{"compound": "PbBiO(PO₄)", "space_group": "P1̄, #2", "method": "r2SCAN shifted to the HSE06 gap with spin–orbit coupling", "direct optical absorption onset E_onset at 1 μm⁻¹ [eV]": 4.44, "theoretical energy difference ΔE (absorption onset minus band gap) [eV]": 0.08, "direct optical absorption onset E_onset at 10 μm⁻¹ [eV]": 4.62, "α at 589 nm (direct transitions only) [per μm]": 0.00, "ideal solar cell efficiency for a 0.5 μm thick absorber with direct absorption only [%]": 0.0}
{"compound": "K2S2", "space_group": "P-62m", "method": "r2SCAN+rVV10 shifted to the HSE06 gap", "direct optical absorption onset E_onset at 1 μm⁻¹ [eV]": 4.12, "theoretical energy difference ΔE (absorption onset minus band gap) [eV]": 1.55, "direct optical absorption onset E_onset at 10 μm⁻¹ [eV]": 4.86, "α at 589 nm (direct transitions only) [per μm]": 0.00, "ideal solar cell efficiency for a 0.5 μm thick absorber with direct absorption only [%]": 1.8}
{"compound": "Ag₂MnSnBr₆", "space_group": "R3̄, #148", "method": "r2SCAN+U+rVV10 shifted to the HSE06 gap", "direct optical absorption onset E_onset at 1 μm⁻¹ [eV]": 3.53, "theoretical energy difference ΔE (absorption onset minus band gap) [eV]": 0.09, "direct optical absorption onset E_onset at 10 μm⁻¹ [eV]": 3.67, "α at 589 nm (direct transitions only) [per μm]": 0.00, "ideal solar cell efficiency for a 0.5 μm thick absorber with direct absorption only [%]": 1.2}
{"compound": "NaPbYCl₆", "space_group": "P3̄1c, #163", "method": "r2SCAN+rVV10 shifted to the HSE06 gap", "direct optical absorption onset E_onset at 1 μm⁻¹ [eV]": 5.20, "theoretical energy difference ΔE (absorption onset minus band gap) [eV]": 0.27, "direct optical absorption onset E_onset at 10 μm⁻¹ [eV]": 5.36, "α at 589 nm (direct transitions only) [per μm]": 0.00, "ideal solar cell efficiency for a 0.5 μm thick absorber with direct absorption only [%]": 0.0}
{"compound": "K2LiSrBr5", "space_group": "Cmc21", "method": "r2SCAN+rVV10 shifted to the HSE06 gap", "direct optical absorption onset E_onset at 1 μm⁻¹ [eV]": 5.63, "theoretical energy difference ΔE (absorption onset minus band gap) [eV]": 0.10, "direct optical absorption onset E_onset at 10 μm⁻¹ [eV]": 6.58, "α at 589 nm (direct transitions only) [per μm]": 0.00, "ideal solar cell efficiency for a 0.5 μm thick absorber with direct absorption only [%]": 0.0}
{"compound": "MgZnMnO₄", "space_group": "Imma, #74", "method": "r2SCAN+U shifted to the HSE06 gap", "direct optical absorption onset E_onset at 1 μm⁻¹ [eV]": 3.64, "theoretical energy difference ΔE (absorption onset minus band gap) [eV]": 0.67, "direct optical absorption onset E_onset at 10 μm⁻¹ [eV]": 4.06, "α at 589 nm (direct transitions only) [per μm]": 0.00, "ideal solar cell efficiency for a 0.5 μm thick absorber with direct absorption only [%]": 0.7}
{"compound": "indium oxyfluoride", "space_group": "Pbcm, #57", "method": "r2SCAN shifted to the HSE06 gap", "direct optical absorption onset E_onset at 1 μm⁻¹ [eV]": 3.49, "theoretical energy difference ΔE (absorption onset minus band gap) [eV]": 0.72, "direct optical absorption onset E_onset at 10 μm⁻¹ [eV]": 4.55, "α at 589 nm (direct transitions only) [per μm]": 0.00, "ideal solar cell efficiency for a 0.5 μm thick absorber with direct absorption only [%]": 1.2}
{"compound": "C22H27CoO6Ti", "space_group": "P1", "method": "r2SCAN+rVV10 shifted to the HSE06 gap", "direct optical absorption onset E_onset at 1 μm⁻¹ [eV]": 4.13, "theoretical energy difference ΔE (absorption onset minus band gap) [eV]": 0.93, "direct optical absorption onset E_onset at 10 μm⁻¹ [eV]": 4.45, "α at 589 nm (direct transitions only) [per μm]": 0.00, "ideal solar cell efficiency for a 0.5 μm thick absorber with direct absorption only [%]": 0.7}
{"compound": "C₅H₄BaN₂O₅", "space_group": "P1̄, #2", "method": "r2SCAN+rVV10 shifted to the HSE06 gap", "direct optical absorption onset E_onset at 1 μm⁻¹ [eV]": 4.89, "theoretical energy difference ΔE (absorption onset minus band gap) [eV]": 0.00, "direct optical absorption onset E_onset at 10 μm⁻¹ [eV]": 4.90, "α at 589 nm (direct transitions only) [per μm]": 0.00, "ideal solar cell efficiency for a 0.5 μm thick absorber with direct absorption only [%]": 0.0}
{"compound": "Li₃CrCl₆", "space_group": "R3̄, #148", "method": "r2SCAN+U shifted to the HSE06 gap", "direct optical absorption onset E_onset at 1 μm⁻¹ [eV]": 4.22, "theoretical energy difference ΔE (absorption onset minus band gap) [eV]": 0.09, "direct optical absorption onset E_onset at 10 μm⁻¹ [eV]": 4.37, "α at 589 nm (direct transitions only) [per μm]": 0.00, "ideal solar cell efficiency for a 0.5 μm thick absorber with direct absorption only [%]": 0.0}
{"compound": "CaPdTeO₆", "space_group": "P3̄1c, #163", "method": "r2SCAN shifted to the HSE06 gap", "direct optical absorption onset E_onset at 1 μm⁻¹ [eV]": 3.66, "theoretical energy difference ΔE (absorption onset minus band gap) [eV]": 0.06, "direct optical absorption onset E_onset at 10 μm⁻¹ [eV]": 3.83, "α at 589 nm (direct transitions only) [per μm]": 0.00, "ideal solar cell efficiency for a 0.5 μm thick absorber with direct absorption only [%]": 0.7}
{"compound": "thortveitite (Sc2Si2O7)", "space_group": "C2/m", "method": "r2SCAN shifted to the HSE06 gap", "direct optical absorption onset E_onset at 1 μm⁻¹ [eV]": 6.69, "theoretical energy difference ΔE (absorption onset minus band gap) [eV]": 0.31, "direct optical absorption onset E_onset at 10 μm⁻¹ [eV]": 7.07, "α at 589 nm (direct transitions only) [per μm]": 0.00, "ideal solar cell efficiency for a 0.5 μm thick absorber with direct absorption only [%]": 0.0}